Compound & Case & Method & Remark & Result \\
\hline
(100) silicon with a 2×1 dimer reconstruction and every dimer atom singly H-terminated & etch step (*Si)2(*SiH)Si(OH) + H2O2(g) → (*Si)(*SiH)Si(OH)2 + *Si(OH) (H2O2 breaking the Si-Si back bond), 1.18 nm² cell & r2SCAN+rVV10 & not checked against measurements & binding energy of the reactant to the surface (negative if bound) -0.50 eV; relative energy of the product (separated reactants = 0) -4.39 eV \\
α-cristobalite SiO2(101) with 4.9 single silanols per nm² & reaction O-Co(iPr-amd)* + H2 → O-CoH* + HiPr-amd (co-reactant's ligand exchange; following O-H* + Co(iPr-amd)2 → O-Co(iPr-amd)* + HiPr-amd; the grafted Co is bonded to one O and one OH of the surface; iPr-amd = N,N'-diisopropylacetamidinato), 1.63 nm² cell & HSE06-D3(BJ)//r2SCAN+rVV10 & not checked against measurements; the reference surface isn't in its lowest form; the reference surface relaxed to a lower form & binding energy before reaction (negative if bound) -0.08 eV; reaction energy ΔE, separated reactants → separated products 1.61 eV; reaction energy ΔE, separated reactants → separated products, at the most favorable site found 1.43 eV; E_rxn with the gaseous product still adsorbed, relative to the separated reactants -0.13 eV; energy required to desorb the gaseous product 1.74 eV \\
Ge(110) surface with each topmost Ge atom bonded to one H atom & etch step (*Ge)(*GeH)2GeBr + H2O(g) → (*Ge)(*GeH)GeBr(OH) + *GeH2 (H2O breaking the Ge-Ge chain bond), 1.36 nm² cell & HSE06-D3(BJ)//r2SCAN+rVV10 & not checked against measurements & binding energy of the reactant to the surface (negative if bound) -0.21 eV; relative energy of the product (separated reactants = 0) 1.43 eV \\
β-Si3N4(0001) functionalized with 6.0 NH2 and 6.0 NH per square nanometer & reaction N-SiH(NH2)2* + NH3 → N-Si(NH2)3* + H2 (co-reactant's ligand exchange; following N-H* + SiH2Cl2 → N-SiH2Cl* + HCl and then N-SiH2Cl* + NH3 → N-SiH2(NH2)* + HCl and then N-SiH2(NH2)* + NH3 → N-SiH(NH2)2* + H2; the grafted Si is bonded to one NH of the surface), 1.50 nm² cell & HSE06-D3(BJ)//r2SCAN+rVV10 & not checked against measurements & initial-state adsorption energy ΔE_ads (negative if energetically favourable) -0.37 eV; overall reaction energy ΔE (isolated reactants → isolated products) -0.41 eV; ΔE_rxn (separated reactants → separated products, best site found) -0.45 eV; net energy change for adsorption plus surface reaction, starting from separated reactants and excluding product desorption -0.50 eV; ΔE_des (gaseous product) 0.09 eV \\
Si0.5Ge0.5(100)-(2×1):F (one F per dimer atom) & etch step (*Ge)(*Si)(*SiF)GeF + HF(g) → (*Si)(*SiF)GeF2 + *GeH (HF breaking the Ge-Ge back bond), at the Ge that starts bonded to F at 1.75, Si at 2.40, Si at 2.47 and Ge at 2.43 Å, whose 2.43 Å bond breaks, 1.22 nm² cell & HSE06-D3(BJ)//r2SCAN+rVV10 & not checked against measurements; one random arrangement of the alloy & binding energy of the reactant to the surface (negative if bound) -0.46 eV; relative energy of the product (separated reactants = 0) 0.44 eV \\
chlorinated α-Al2O3(0001) (terminal Cl: 5.1 nm⁻², bridging OH: 5.1 nm⁻²) & etch step *AlCl + *OH + HF(g) → *AlCl-F + H2O(g) (HF turning OH into H2O), 1.37 nm² cell & HSE06-D3(BJ)//r2SCAN+rVV10 & not checked against measurements & binding energy of the reactant to the surface (negative if bound) -0.42 eV; overall reaction energy (isolated reactants to isolated products) -0.02 eV \\
otherwise clean InP(111)A (2×2) & reaction AsH2C(CH3)3(g) + Cl* → AsHC(CH3)3* + HCl(g) (exchange with a surface group; the molecule's H atom bonds to the surface group's Cl atom, and the rest of the molecule stays on the surface) at a surface In atom, a neighbouring P bears H, 1.80 nm² cell & RPBE//r2SCAN+rVV10 & not checked against measurements & binding energy before reaction (negative if bound) -0.08 eV; reaction energy ΔE, separated reactants → separated products 1.04 eV; E_rxn with the gaseous product still adsorbed, relative to the separated reactants 1.17 eV; energy required to desorb the gaseous product -0.13 eV \\
hydroxylated m-ZrO2 ((-111)) with surface densities of 2.3 terminal OH, 2.3 bridging OH and 2.3 H2O per nm² & reaction O-H* + ZnEt2 → O-ZnEt* + C2H6 (first ligand exchange), 1.33 nm² cell & rev-vdW-DF2//r2SCAN+rVV10 & not checked against measurements & binding energy before reaction (negative if bound) -0.57 eV; reaction energy ΔE, separated reactants → separated products, at the most favorable site found -1.56 eV \\